DFT results

GW (G0W0 from PBE) gives TiSiC2 in R3m a calculated minimum direct band gap of 1.935 eV.

DFT (PBE) predicts that ordered Nb0.8Ta0.2N in I4/mmm has an atomic volume of 10.8 Å³ per atom.

DFT (PBEsol) gives ZrNbF6 in Fm-3m a K0 of 102 GPa.

rev-vdW-DF2 gives Sn2Si4C5Ge in Cm (+4.5% shear strain between [010] and [100]) a DOS within ~0.4 eV of EF of 0.111 states/eV per atom, a strain energy per atom of 7.659 meV atom⁻¹ and a shear stress of 3.897 GPa.